Calculated properties

compound  space group  functional  result
ZrTi4Zn  P4/mmm  r²SCAN  unscreened free-carrier plasma energy ħω_p 3.66 eV; minimum unscreened plasma energy over polarizations 3.19 eV; energy of the lowest-lying plasmon 16.44 eV; LSPR quality factor −ε′/ε″ (λ = 633 nm) 0.24; solar absorptance at zero transmittance 40 %; fraction of daylight transmitted by a 10-nm-thick film 24 %
MnCrN2  P63/mmc  r²SCAN  maximum integrated spin magnetization within an atomic sphere 3.43 μ_B; energy of the lowest competing magnetic order relative to the lowest altermagnetic order -160 meV per magnetic atom
Ca2Au2Zn3  C2/m  r²SCAN  ⟨V_Bader⟩(Ca) 14.0 Å3; ⟨V_Bader⟩(Au) 28.7 Å3; ⟨V_Bader⟩(Zn) 18.6 Å3
bismuth sesquioxide  Pm  r²SCAN  CBM effective mass 1.10 m0
TiCr5  Cmmm  r²SCAN  450 nm reflectance 49 %; 550 nm reflectance 51 %; 633 nm reflectance 55 %; 650 nm reflectance 56 %
V2Ni9Si  P4/mmm  r²SCAN  ρλ along the worst axis 26.6 ×10⁻¹⁶ Ω m²
Ti6NiGe2  P-62m  r²SCAN  average Ti Bader charge 1.03 e; average Ni Bader charge -2.30 e; average Ge Bader charge -1.93 e
K5ZnO2Te  P4/mmm  r2SCAN+rVV10  total spin magnetization with SOC 0.90 μB per formula unit
ordered In0.875Ga0.125P  F-43m  r2SCAN+rVV10  splitting of the top two valence bands 0.00 eV
Fe4Ni15Cu  P4/mmm  r²SCAN  Drude plasma frequency 6.10 eV; root mean square (RMS) electron velocity on the Fermi surface 5.06 ×10⁵ m/s; figure of merit ρ0λ 9.09 ×10⁻¹⁶ Ω m²; minimum plasma energy ħω_p 5.94 eV; max. plasma freq. 6.18 eV; ρλ product along the best axis 8.24 ×10⁻¹⁶ Ω m²
Sr4GaMoO8  Cmmm  r2SCAN+U  O 2p PDOS per atom integrated over occupied states 5.1; band center ε_2p − E_VBM of occupied O states -3.25 eV
PbGaF5  C2/c  r2SCAN with spin–orbit coupling  magnitude of the valence-band spin splitting 0.00 meV; coefficient α of the SOC-induced valence-band spin splitting 0.00 eV Å; conduction-electron spin splitting 0.00 meV; k-linear conduction-band spin-splitting coefficient 0.00 eV Å
ScMgAuZn  F-43m  r²SCAN  nearest-neighbour Mg–Au distance 2.85 Å; nearest-neighbour Sc–Au distance 2.85 Å; nearest-neighbour Sc–Zn distance 2.85 Å
C13H14CuN4O2S  P-1  r2SCAN+rVV10  Cu 3d PDOS per atom integrated over occupied states 9.3; band center ε_3d − E_VBM of occupied Cu states -2.77 eV; C 2p PDOS per atom integrated over occupied states 2.6; band center ε_2p − E_VBM of occupied C states -5.56 eV; O 2p PDOS per atom integrated over occupied states 4.7; band center ε_2p − E_VBM of occupied O states -4.21 eV
ordered Ba0.5Sr0.5MgF4  I-4  r²SCAN  shear modulus G 13.6 GPa; modulus of elasticity 37.8 GPa; ν 0.40; ρ_calc 3.86 g/cm3; bulk modulus B 59.6 GPa; universal anisotropy index A^U 9.1
SrCaInSn  F-43m  r²SCAN  cell volume per atom 30.8 Å³/atom
Pd2In3  P-3m1  r²SCAN  shear modulus G 43.8 GPa; modulus of elasticity 115 GPa; ν 0.32; ρ_calc 9.27 g/cm3; bulk modulus B 106 GPa; universal anisotropy index A^U 0.17
MnNiZn2  I4/mmm  r²SCAN  density of states at the Fermi level 0.45 per eV per atom
AsN4S4F5  P21/m  r2SCAN+rVV10  electron effective mass along a direction 8° from [100] 1.1 m0; me* along b 2.7 m0; electron effective mass me* at 8° from the (001) normal 6.8 m0
Ir2Ge5  C2/c  r²SCAN  unscreened free-carrier plasma energy ħω_p 3.90 eV; minimum unscreened plasma energy over polarizations 2.88 eV; energy of the lowest-lying plasmon 19.59 eV; solar absorptance at zero transmittance 48 %; fraction of daylight transmitted by a 10-nm-thick film 28 %; width of the hyperbolic region 0.00 eV
Ba5In4Sb6  Pmmn  r2SCAN+rVV10  CBM effective mass 0.44 m0
CsBiTeO6  P312  HSE06  computed electronic band gap 3.02 eV
Rb2Li2GeO4  P-1  r2SCAN with spin–orbit coupling  magnitude of the valence-band spin splitting 0.00 meV; coefficient α of the SOC-induced valence-band spin splitting 0.00 eV Å; conduction-electron spin splitting 0.00 meV; k-linear conduction-band spin-splitting coefficient 0.00 eV Å
Zn2MnI6  C2/m  r2SCAN+U+rVV10 shifted to the HSE06 gap  direct optical absorption onset E_onset at 1 μm⁻¹ 3.45 eV; computed E_onset − Eg 0.54 eV; direct optical absorption onset E_onset at 10 μm⁻¹ 4.18 eV; α_dir(589 nm) 0.00 per μm; ideal solar conversion efficiency of a 0.5 micron thick PV cell without phonon-assisted absorption 2.0 %
RbK2ZnCl5  I4/mcm  r2SCAN+rVV10  Cl 3p PDOS per atom integrated over occupied states 5.7; band center ε_3p − E_VBM of occupied Cl states -1.48 eV
FrKTe2  P-62m  r2SCAN+rVV10  cell volume per atom 49.9 Å³/atom
Ca(NH3)2Cl2  Imma  r2SCAN+rVV10  cell volume per atom 12.9 Å³/atom
Sr4CaO5  I4/m  r²SCAN  shear modulus G 62.7 GPa; modulus of elasticity 155 GPa; ν 0.23; ρ_calc 4.73 g/cm3; bulk modulus B 97.0 GPa; universal anisotropy index A^U 0.03
Na2TiSb2S6  C2/m  r²SCAN  cell volume per atom 23.0 Å³/atom
BaFeAl4  Pmma  r²SCAN  E_f -0.21 eV atom⁻¹
Sc6Bi2Sb3Te  C2/m  r2SCAN+rVV10  mean imaginary part of the interband dielectric function from 800 to 2500 nm 10
La2RuRh3As4  P-4m2  r²SCAN  shear modulus G 63.6 GPa; modulus of elasticity 167 GPa; ν 0.31; ρ_calc 8.85 g/cm3; bulk modulus B 147 GPa; universal anisotropy index A^U 0.06